crystal  space group  system  method  surface energy γ [J/m2]
LaPO4  P21/c  (010) surface  r²SCAN  0.63
BiSc2O2  I4/mmm, #139  (102) surface plane  r²SCAN  0.83
HgAl2O4  Fd-3m, #227  (100) surface plane  r²SCAN  0.94
Ag7CdCr8Hf8S32  Fmm2, #42  (001) surface plane  r²SCAN  0.61
Ag2GaAlO4  P-3m1, #164  (10-10) surface plane  r²SCAN  0.90
USbAs  P4/nmm, #129  (001) surface plane  r2SCAN+rVV10  0.91
CaTiO3  R-3  (10-14) surface  r2SCAN+rVV10  1.17
S2O5F2  P-421c  (112) surface  r2SCAN+rVV10  0.13
Li9SrPd3  C2/m, #12  (021) surface plane  r2SCAN+rVV10  0.66
Li4MgHg  P21/m  (013) surface  r²SCAN  0.66
Zn3Ta2O8  C2/c  (010) surface  r²SCAN  0.94
tungsten(II) chloride  Cmce, #64  (100) surface plane  r²SCAN  0.04
Mn3Fe13  Amm2  (100) surface  r²SCAN  2.17
KNa2CuO2  I4mm, #107  (100) surface plane  r2SCAN+rVV10  0.59
TaNi5Zn2  I4/mmm  (114) surface, no spin  r²SCAN  2.14
Sn3WO6  C2/c, #15  (010) surface plane  r²SCAN  0.03